DFT results

compound	space group	case	theory	remark	result
first transition state in the aqueous cleavage of the B-O bond of B(OH)2-OSi(OH)3 (a cluster model of borosilicate glass) by OH⁻ with N(CH3)4⁺	-	3 further explicit waters, etchant at 1 mol/L, its parts already together, associative path; at this point: B-O forms and H transfer	B3LYP-D4/C-PCM	-	B–O distance to the leaving group 1.402 Å; imaginary frequency magnitude 240 cm-1; r(B–O, forming) 1.923 Å; angle between the incoming and leaving groups at the reaction center 99 degrees
diamond cubic Si	Fd-3m	Ge on Si's site next to interstitial H, charge 0, spin 1/2, about C3v symmetry, nucleus: Si with 4 Si at 2.35 to 2.36 Å, 5.75 Å from the atom with the most spin, mean of 3 alike	r2SCAN on HSE06 geometries	this charge is never the stable one; probably depends on the cell's size; the isotropic part lacks core polarization	isotropic part of the ²⁹Si hyperfine tensor -9.51 MHz; axial component b of the ²⁹Si hyperfine tensor (A∥ = a + 2b) -0.32 MHz
SiH2(NEt2)2 adsorbed on amorphous HfO2 with 6.7 OH per nm²	-	not dissociated, surface concentration 0.42E14 cm-2	r2SCAN+rVV10	not checked against measurements; one small patch, and a learned potential made the glass	energy of adsorption, negative when adsorption is favorable -1.34 eV
K substituting for Pb at the 180° domain wall on (100) in tetragonal PbTiO3	-	epitaxially strained to SrTiO3 (a and b fixed), charge state q = -1, defect at fractional coordinates (0, 0, 0) of the non-polar parent cell, one defect per 65 Å² of wall, planar wall motion	HSE06 on r2SCAN+rVV10 geometries	not checked against measurements; uncorrected for its images' field, which can attract the wall; may not be converged with the cell's length	energy barrier for the domain wall to step through the defect in the easier direction 0.316 eV; activation energy of the single wall step that crosses the defect, taken in the harder direction 0.477 eV; overall energy barrier for the domain wall to pass the defect, easier direction 0.595 eV; highest overall energy barrier for domain-wall motion past the defect in the harder direction 0.596 eV
P solute at the (11-21)[1-100] STGB in hcp Ru	-	dopant on Ru site, 2.39 dopant atoms/nm²	r2SCAN	-	minimum P–Ru separation 2.37 Å; q_Bader(P solute) -0.23 e; dilation normal to the GB plane relative to the clean GB -0.04 Å
dissociation of adsorbed CH3NH2 into adsorbed CH3NH and H on Ir(111)	-	-	optB88-vdW//rev-vdW-DF2	not checked against measurements	reaction energy E_rxn, non-interacting separate adsorbates 0.32 eV
amorphous InGaZnO_x (In/Ga/Zn molar ratio 10/1/1)	-	O atom (bonded to 3 In and 1 Zn; 3.14 Å from the defect) at an O vacancy holding one H (charge +1; as H on metal; the missing O was bonded to 4 In; nearest metals In at 2.2 Å, In at 2.2 Å, In at 2.5 Å, In at 3.1 Å and Zn at 3.4 Å)	r2SCAN	not checked against measurements; a learned potential made the glass; without the cell's charged background, about 0.2 eV higher per unit of positive charge; with the core hole its sign may differ	O 1s binding energy shift without final-state effects, relative to the O average in the defect-free film 0.57 eV; initial-state contribution to the O 1s binding energy shift, referenced to the same atom with no defect present 0.04 eV
amorphous Al2O3 surface with an OH density of 7.2 nm⁻²	-	bis(tert-butylimido)bis(dimethylamido)molybdenum adsorbed on a full inhibitor layer of aniline (bound by aniline + OH* → C6H6N* + H2O; 4.5 per nm²), less one molecule per cell,, cell footprint 1.11 nm²	transition-state theory on ωB97M-V//r2SCAN+rVV10	not checked against measurements; crowded by its periodic images; one patch of a glass that a learned potential made; the slab has a lower form; with estimated vibrations	E_a(molecular desorption, 250 °C) in the Arrhenius rate law 0.86 eV; 150 °C rate constant for desorption as the intact molecule, as log10(k/s⁻¹) 9.4; 250 °C rate constant for desorption as the intact molecule, as log10(k/s⁻¹) 11.4; 350 °C rate constant for desorption as the intact molecule, as log10(k/s⁻¹) 12.7